Calculated properties

Calculations on an O atom (bonded to C, and to Al of the surface; accepting an H bond from O) of intact adsorbed acetylacetone (enol) on clean α-Al2O3(0001) surface (coverage 0.73 per nm²) with PBEsol ΔSCF on r2SCAN+rVV10 geometries (remark: at best metastable, as a reacted form is lower; less sure, as electrons probably drifted into a level that the hole pulls down) yield an O 1s BE (vs. E_vac of the adsorbate-free surface, one-point calibration to experiment) of 538.01 eV and an EB(O 1s) − EB(substrate O 1s) of 2.54 eV.

With PBEsol ΔSCF on r2SCAN+rVV10 geometries, we obtain for an O atom (in C5HF6O2; bonded to C, and to Zn of the surface) of reacted hexafluoroacetylacetone (enol) (split into C5HF6O2 (on In and Zn) and H (on O)) on bare amorphous InGaZnO4 (coverage 0.86 per nm²) (remark: its lab check passed, but had no case like this; one small patch, and a learned potential made the glass; other products may be lower) an O 1s BE (vs. E_vac of the adsorbate-free surface, one-point calibration to experiment) of 538.18 eV and an EB(O 1s) − EB(substrate O 1s) of 2.09 eV.

Calculations on an O atom (in ClH2OSi; bonded to H and Si; donating an H bond to O) of the adsorbed product of the step O-SiHCl2* + H2O → O-SiHCl(OH)* + HCl (earlier: SiHCl3 binds at O-H and loses Cl as HCl) on amorphous SiO2 with 4.1 OH groups/nm² (coverage 0.69 per nm²) with r2SCAN ΔSCF on r2SCAN+rVV10 geometries (remark: its lab check passed, but had no case like this; one small patch, and a learned potential made the glass; the surface is metastable, as it has a lower form; the product may have lower forms) yield an O 1s BE (vs. E_vac of the adsorbate-free surface, one-point calibration to experiment) of 538.26 eV, an EB(O 1s) − EB(substrate O 1s) of 0.06 eV, an initial-state component of the O 1s binding energy shift with respect to the substrate line of -0.38 eV and a final-state term of ΔEB(O 1s) relative to the substrate peak of 0.44 eV.

Calculations on a surface O atom (bonded to Hf, and to Mo of the adsorbate; accepting an H bond from O; 0.1 Å above the adsorbate-free surface's top heavy atom) beside the adsorbed product of the step O-MoO2Cl* + H2O → O-MoO2(OH)* + HCl (earlier: MoO2Cl2 binds at O-H and loses Cl as HCl) on monoclinic HfO2(-111) hydroxylated to 2.3 bridged and 2.3 terminal OH groups/nm² (coverage 0.76 per nm²) with r2SCAN ΔSCF on r2SCAN+rVV10 geometries (remark: its lab check passed, but had no case like this; the product may have lower forms) yield an O 1s BE (vs. E_vac of the adsorbate-free surface, one-point calibration to experiment) of 536.26 eV, an EB(O 1s) − EB(substrate O 1s) of 1.06 eV, an initial-state component of the O 1s binding energy shift with respect to the substrate line of 1.18 eV and a final-state term of ΔEB(O 1s) relative to the substrate peak of -0.12 eV.

With HSE06 ΔSCF on r2SCAN+rVV10 geometries, we obtain for a surface O atom (bonded to H and Zr, and to Mo of the adsorbate; 0.8 Å above the adsorbate-free surface's top heavy atom) beside intact adsorbed MoO2Cl2 on hydroxylated monoclinic ZrO2 (-111) facet with 4.5 μ-OH groups per nm² (coverage 0.75 per nm²) (remark: its lab check passed, but had no case like this; a bond of the surface opens) an O 1s BE (vs. E_vac of the adsorbate-free surface, one-point calibration to experiment) of 536.19 eV and an EB(O 1s) − EB(substrate O 1s) of 1.55 eV.